formula	case	theory	remark	result
tetragonal (P42/nmc) Hf0.5Zr0.5O2 with Gd on 12.5% of the cation sites, Ti on 6.25% of the cation sites and compensating vacancies on 3.12% of the O sites	stress-free, one quasi-random Hf13Zr13Gd4Ti2O62 cell	HSE06	the same calculation in r2SCAN+rVV10 missed its lab check; the tetragonal cell is distorted, and is tetragonal only on average	mean strain-clamped static permittivity, electronic plus ionic 29.9; smallest principal value of ε<sub>r</sub>^S (static) 21.3; second-largest principal static permittivity at constant strain 32.2; maximum principal static dielectric constant, strain-clamped 36.1
(Sc, Nb) co-doped monoclinic HfO<sub>2</sub> (P21/c) with 6.25% Sc and 6.25% Nb on the cation sites	stress-free, Hf<sub>28</sub>Sc<sub>2</sub>Nb<sub>2</sub>O<sub>64</sub> SQS supercell, one configuration	r²SCAN+rVV10	-	mean strain-clamped static permittivity, electronic plus ionic 18.2; smallest principal value of ε<sub>r</sub>^S (static) 14.7; second-largest principal static permittivity at constant strain 19.2; maximum principal static dielectric constant, strain-clamped 20.8
tetragonal (P42/nmc) ZrO2 with Ba on 3.12% of the cation sites and compensating vacancies on 1.56% of the O sites	clamped to the polar phase's (001) plane at -2% biaxial strain, in its own lowest orientation, one quasi-random Zr31BaO63 cell	PBEsol	the same calculation in r2SCAN+rVV10 missed its lab check	mean strain-clamped static permittivity, electronic plus ionic 51.9; static ε<sub>zz</sub> at fixed strain (z along both the film normal and the fourfold axis) 22.8; smallest principal value of ε<sub>r</sub>^S (static) 22.6; second-largest principal static permittivity at constant strain 60.0; maximum principal static dielectric constant, strain-clamped 73.0
t-phase ZrO<sub>2</sub> (space group P42/nmc) with 3.12 cation% Ga and 3.12 cation% Nb	stress-free, Zr<sub>30</sub>GaNbO<sub>64</sub> SQS supercell, one configuration	LDA	the same calculation in r2SCAN+rVV10 missed its lab check	mean strain-clamped static permittivity, electronic plus ionic 41.0; smallest principal value of ε<sub>r</sub>^S (static) 20.8; second-largest principal static permittivity at constant strain 48.6; maximum principal static dielectric constant, strain-clamped 53.4
monoclinic (P21/c) ZrO<sub>2</sub> where Al occupies 6.25% of the cation sites and F occupies 3.12% of the anion sites	stress-free, Zr<sub>30</sub>Al<sub>2</sub>O<sub>62</sub>F<sub>2</sub> SQS supercell, one configuration	r²SCAN	-	mean strain-clamped static permittivity, electronic plus ionic 20.1; smallest principal value of ε<sub>r</sub>^S (static) 16.4; second-largest principal static permittivity at constant strain 21.1; maximum principal static dielectric constant, strain-clamped 22.7
polar Pca2₁ HfO<sub>2</sub> containing In on 18.8% of cation sites together with compensating O-site vacancies on 4.69% of O sites	stress-free, Hf<sub>26</sub>In<sub>6</sub>O<sub>61</sub> SQS supercell, one configuration	PBEsol	-	mean strain-clamped static permittivity, electronic plus ionic 24.4; ε<sub>a</sub> at fixed strain (static, long axis) 21.2; static dielectric constant along b at fixed strain 24.2; clamped static relative permittivity along the polar axis c 27.8
polar Pca2₁ Hf<sub>0.5</sub>Zr<sub>0.5</sub>O<sub>2</sub> containing Ca on 3.12% of cation sites together with compensating O-site vacancies on 1.56% of O sites	stress-free, Zr<sub>16</sub>Hf<sub>15</sub>CaO<sub>63</sub> SQS supercell, one configuration	HSE06	-	mean strain-clamped static permittivity, electronic plus ionic 22.8; ε<sub>a</sub> at fixed strain (static, long axis) 19.8; static dielectric constant along b at fixed strain 24.1; clamped static relative permittivity along the polar axis c 24.6
tetragonal (P42/nmc) ZrO<sub>2</sub> doped with 6.25 at.% Ti (cation basis)	on a (111) polar-phase template at +1% epitaxial strain, in its own energetically favored orientation, one Zr<sub>30</sub>Ti<sub>2</sub>O<sub>64</sub> quasirandom configuration	LDA	the same calculation in r2SCAN+rVV10 missed its lab check	mean strain-clamped static permittivity, electronic plus ionic 44.0; static permittivity normal to the film at fixed strain, with its fourfold axis at about 55° to the film's normal 36.7; smallest principal value of ε<sub>r</sub>^S (static) 20.2; second-largest principal static permittivity at constant strain 47.6; maximum principal static dielectric constant, strain-clamped 64.3
tetragonal (P42/nmc) Hf<sub>0.5</sub>Zr<sub>0.5</sub>O<sub>2</sub> doped with 6.25 at.% Ge (cation basis)	on a (001) polar-phase template at -1% epitaxial strain, in its own energetically favored orientation, one Hf<sub>15</sub>Zr<sub>15</sub>Ge<sub>2</sub>O<sub>64</sub> quasirandom configuration	r²SCAN	the same calculation in r2SCAN+rVV10 missed its lab check; the tetragonal cell is distorted, and is tetragonal only on average	mean strain-clamped static permittivity, electronic plus ionic 37.6; static ε^S<sub>33</sub> in the film frame, with the fourfold axis in the film plane 44.2; smallest principal value of ε<sub>r</sub>^S (static) 18.3; second-largest principal static permittivity at constant strain 43.3; maximum principal static dielectric constant, strain-clamped 51.1
t-Hf<sub>0.5</sub>Zr<sub>0.5</sub>O<sub>2</sub>:Tb (P42/nmc) with 12.5% Tb on the cation sublattice and 3.12% charge-compensating V_O on the O sublattice	stress-free, Hf<sub>14</sub>Zr<sub>14</sub>Tb<sub>4</sub>O<sub>62</sub> SQS supercell, one configuration	LDA	the same calculation in r2SCAN+rVV10 missed its lab check; the tetragonal cell is distorted, and is tetragonal only on average; nearer to cubic than to tetragonal	mean strain-clamped static permittivity, electronic plus ionic 28.2; smallest principal value of ε<sub>r</sub>^S (static) 25.4; second-largest principal static permittivity at constant strain 28.9; maximum principal static dielectric constant, strain-clamped 30.2
polar Pca2₁ Hf<sub>0.5</sub>Zr<sub>0.5</sub>O<sub>2</sub> containing Sr on 3.12% of cation sites together with compensating O-site vacancies on 1.56% of O sites	stress-free, Zr<sub>16</sub>Hf<sub>15</sub>SrO<sub>63</sub> SQS supercell, one configuration	LDA	-	mean strain-clamped static permittivity, electronic plus ionic 23.0; ε<sub>a</sub> at fixed strain (static, long axis) 20.3; static dielectric constant along b at fixed strain 24.6; clamped static relative permittivity along the polar axis c 24.2
Pca2_1 HfO<sub>2</sub>:(Al,Ce) with 12.5% Al and 6.25% Ce on the cation sublattice and 3.12% charge-compensating V_O on the O sublattice	stress-free, Hf<sub>26</sub>Al<sub>4</sub>Ce<sub>2</sub>O<sub>62</sub> SQS supercell, one configuration	LDA	-	mean strain-clamped static permittivity, electronic plus ionic 24.5; ε<sub>a</sub> at fixed strain (static, long axis) 20.5; static dielectric constant along b at fixed strain 23.7; clamped static relative permittivity along the polar axis c 29.3